Calculated properties

[r2SCAN meta-GGA] non-crystalline In–Ga–Zn oxide with [In]:[Ga]:[Zn] = 2:3:1, Zn atom (bonded to 5 O; 2.84 Å from the defect) at an O vacancy holding two H (charge +2; as one H on metal and a hydroxyl; the missing O was bonded to 1 In, 2 Ga and 1 Zn; nearest metals Ga at 1.8 Å, Ga at 2.3 Å, In at 2.4 Å, Zn at 2.8 Å and Ga at 3.4 Å) (remark: not checked against measurements; a learned potential made the glass; without the cell's charged background, about 0.2 eV higher per unit of positive charge; with the core hole its sign may differ): Zn 1s BE shift (initial state only) vs. mean Zn BE of the defect-free film = -0.02 eV, initial-state ΔBE(Zn 1s) vs. the same atom without the defect = 0.50 eV
[optB88-vdW//rev-vdW-DF2] reaction cyclo[CH2CH2CH2CH2CH2]* → cyclo[CH2CH2CH2CH2CH]* + H* on Si-terminated HfSi(210) (axes b < c < a) (remark: the same calculation in rev-vdW-DF2 missed its lab check): barrier height from the adsorbed reactant to the transition state = 1.01 eV, E_TS relative to the gas-phase reactant = 0.36 eV
[RPBE on rescaled r2SCAN geometries] titanium monosilicide [Pnma], I trapped at a vacancy of Ti, I coordinated by 6 Si + 4 Ti, Si host atoms displaced from ideal positions, incl. vacancy formation energy, I supplied by HI with H2 given off, removed Ti referred to pure Ti (remark: not checked against measurements): energy of solution ΔE_sol (ZPE not included) = 6.10 eV, ZPE-corrected solution energy (ZPE from r2SCAN) = 6.13 eV
[r2SCAN on HSE06 geometries] wurtzite ZnO [P63mc], S on O's site next to a vacancy of O, charge +1, spin 1/2, about Cs symmetry, nucleus: Zn with 3 O at 1.93 to 1.94 Å, 3.07 Å from the atom with the most spin, mean of 2 alike (remark: this charge is never the stable one): ⁶⁷Zn electric quadrupole coupling e²qQ/h = 40.9 MHz, Voronoi atomic spin population ρ = 0.156 electrons